First-principles data

At the vdW-DF2 level, SOCl2 adsorbed on TiN(111), with a full layer of NH in the places of the next N (coverage 1.08 per nm², intact) (remark: an idealized termination; at best metastable, as a reacted form is lower in r2SCAN+rVV10; a bond of the surface opens) shows a shortest O_ads–Ti_surf bond distance of 1.90 Å.